compound; symmetry; system; theory; result
Cu3S4; Fd-3m, #227; spin-orbit: if heavy; anisotropic Eliashberg theory in r2SCAN; anisotropic Eliashberg Tc with the r2SCAN functional (incl. SOC correction, if any) 6.1 K
MnCoSn; Cmcm, #63; -; r2SCAN meta-GGA; "shear modulus 58 GPa; Young's modulus E 146 GPa"